[HSE06 hybrid DFT] 1T-HfS₂, lead on the hafnium site (remark: a charge may not be stable): emission FWHM at 300 K for hole capture in charge state -2 = 0.36 eV
[HSE06 hybrid DFT] cubic Al₈SbAs₇ (F4̄3m), tungsten on the aluminum site, an ordered alloy, on the 16e site with 3 As + 1 Sb neighbours at a mean 2.49 Å: emission FWHM at 300 K for hole capture in charge state 0 = 0.25 eV
[DD-RSH-CAM] tetragonal GeSi₃ (P4̄m2), cerium on the germanium site, an ordered alloy (remark: a charge may not be stable; this method missed its lab check on levels): emission FWHM at 300 K for hole capture in charge state -1 = 0.22 eV
[HSE06 hybrid DFT] rhombohedral YOF (R-3m), Rh on Y's site: emission FWHM at 300 K for hole capture in charge state -2 = 0.71 eV
[DD-RSH-CAM] triclinic Ge₄SeS₃ (P1̄), iridium on the germanium site, an ordered alloy, on the 2i site with 2 S + 1 Se neighbours at a mean 2.48 Å (remark: a charge may not be stable): emission FWHM at 300 K for hole capture in charge state -1 = 0.31 eV
[HSE06 hybrid DFT] trigonal LiNbO₃, erbium on the lithium site: emission FWHM at 300 K for hole capture in charge state +1 = 0.44 eV
[DD-RSH-CAM] tetragonal MgZnSe₂ (P4̄m2), scandium on the magnesium site, an ordered alloy (remark: this method missed its lab check on levels): emission FWHM at 300 K for hole capture in charge state 0 = 0.34 eV
[HSE06 hybrid DFT] cubic InAl₃As₄ (P4̄3m), phosphorus on the indium site, an ordered alloy: emission FWHM at 300 K for hole capture in charge state 0 = 0.24 eV